{"formula": "C8 Hf3 Si5", "sg": "P3m1", "xc": "DFT (PBEsol)", "volume per atom [Å³/atom]": 12.4}
{"formula": "Co1 Mn1", "sg": "P-3m1", "xc": "DFT (PBEsol)", "formation energy [eV atom⁻¹]": 0.10}
{"formula": "Bi1 Cr1 O3", "sg": "Pm-3m", "case": "on the lattice of TiBiO3", "xc": "DFT (PBEsol)", "magnetic moment per atom [Bohr magnetons per atom]": 0.58, "expt.": "unstrained Bi1 Cr1 O3 (C2/c): saturation moment per atom 0.01 μB (in a saturating field, approximate weak net moment of antiferromagnet, below 120 K)"}
{"formula": "C12H16NiO2S8", "sg": "P-1", "xc": "HSE06+D3(BJ)", "formation energy [eV atom⁻¹]": -0.14}
{"formula": "Mg1 Se2 Te1 Zn2", "sg": "P3m1", "xc": "SCAN", "calculated Eg [eV]": 0.82}
{"formula": "Al1 O4 W1", "sg": "C2/m", "case": "+1% biaxial strain in the (100) plane", "xc": "DFT (r2SCAN)", "E(ε) − E(0) [meV atom⁻¹]": 2.485, "average in-plane stress (tensile positive) [GPa]": 4.257}
{"formula": "Ag2 Ni1 O4 Pb1", "sg": "P2/m", "xc": "DFT (PBEsol)", "remark": "not the ground state", "density of states N(E) averaged over approximately EF ± 0.2 eV [states/eV per atom]": 0.223, "spin polarisation near the Fermi level [%]": 79.07, "maximum local spin moment [μ_B]": 1.416}
{"formula": "Al3 Pt2", "sg": "P-3m1", "case": "+1.5% shear strain between [0001] and [1-100]", "xc": "LAK", "density of states N(E) averaged over approximately EF ± 0.2 eV [states/eV per atom]": 0.162}